DFT results

With r2SCAN ΔSCF, we obtain for an In atom (neighbours O at 2.03, 2.13, 2.17 and 2.22 Å; H at 1.78 Å; nearest metal Zn at 3.02 Å; 1.78 Å from the defect) at an O vacancy holding two H (charge +2; as one H on metal and a hydroxyl; the missing O was bonded to 3 In; nearest metals In at 2.0 Å, In at 2.1 Å, In at 2.3 Å, Zn at 3.1 Å and In at 3.2 Å) in amorphous InGaZnO4 (a-InGaZnO4) (remark: not checked against measurements; a learned potential made the glass; without the cell's charged background, about 0.2 eV higher per unit of positive charge) a core-electron binding energy shift ΔCEBE of In 3d from the In mean in the defect-free film of 0.03 eV.
Calculations on a Si atom occupying an In lattice site (Si_In) in bixbyite In2O3 (charge +1, on the In site with 6 O at 2.18 Å, atom: In with 6 O at 2.11 to 2.31 Å, 3.3 Å from the defect) with HSE06 ΔSCF on r2SCAN geometries (remark: such values missed their lab check, which had only other elements) yield a ΔE_B(In 3d) relative to the same site in the perfect lattice of 0.47 eV and an In 3d XPS chemical shift vs. the mean of all indium sites in the defect-free crystal of 0.48 eV.